Computed values

When neutral V_{Mg} in antiperovskite MgCNi3 (35-atom supercell) is calculated with DFT-PBE (remark: doubtful), the electronic density of states near the Fermi level (within about 0.4 eV) is 0.723 states/eV per atom, the spin polarisation of the electronic states near the Fermi level is -3.39 % and the total magnetization of the cell is 2.003 Bohr magnetons. When neutral V_{Hf} in ordered Hf0.5Ti0.5C (space group R-3m) (28-atom supercell) is calculated with DFT-PBEsol, the electronic density of states near the Fermi level (within about 0.4 eV) is 0.283 states/eV per atom. We ran optB88-vdW on NbW3Se3STe4 (space group Pm) (remark: doubtful) and found that its electronic density of states near the Fermi level (within about 0.4 eV) is 0.316 states/eV per atom. When Te_{S} (site 2 of 4) in NbW2SnS8 (space group P-6m2) (1 of 24 replaced) is calculated with GFN1-xTB (tight binding) (remark: doubtful: it relaxed to a cell whose proportions differ from the given one's by over 8%), the electronic density of states near the Fermi level (within about 0.4 eV) is 0.328 states/eV per atom. When neutral Ru_{Pt} in Ru2Pt (space group Immm) (27-atom supercell) is calculated with DFT (r2SCAN), the electronic density of states near the Fermi level (within about 0.4 eV) is 0.877 states/eV per atom. When neutral Rh_{Co} in RhCoAl2 (space group P4/mmm) (32-atom supercell) is calculated with DFT-PBEsol, the electronic density of states near the Fermi level (within about 0.4 eV) is 0.368 states/eV per atom, the spin polarisation of the electronic states near the Fermi level is 8.17 %, the total magnetization of the cell is 1.16 Bohr magnetons and the largest local spin magnetic moment μ_spin is 0.247 Bohr magnetons. When TaSi (space group Fm-3m) is calculated with DFT-PBE, the electronic density of states near the Fermi level (within about 0.4 eV) is 0.595 states/eV per atom. We ran DFT-PBE on neutral Ru_{Ni} in RuNi2AgAl4 (space group R-3m) (32-atom supercell) and found that its electronic density of states near the Fermi level (within about 0.4 eV) is 0.344 states/eV per atom. We ran WC on hcp indium (space group P63/mmc) and found that its electronic density of states near the Fermi level (within about 0.4 eV) is 0.476 states/eV per atom. When In substituting for Ge (next to 3 C and 1 Si) in Ge2Si9C (space group P3m1) (1 in 6) is calculated with DFT-PBEsol (remark: doubtful: the average over energy may be far from the value at the Fermi level itself, and can even change the other way), the electronic density of states near the Fermi level (within about 0.4 eV) is 0.084 states/eV per atom. We ran DFT-PBE on Fe3Mo (space group Fm-3m) and found that its electronic density of states near the Fermi level (within about 0.4 eV) is 0.866 states/eV per atom, its spin polarisation of the electronic states near the Fermi level is 16.59 %, its Γ-point frequency of the computational cell's topmost phonon branch is 240.1 cm⁻¹ and its largest local spin magnetic moment μ_spin is 2.574 Bohr magnetons. We ran DFT-PBE on N substituting for O in HfSiO (space group P4/nmm) (1 in 8) and found that its electronic density of states near the Fermi level (within about 0.4 eV) is 0.151 states/eV per atom.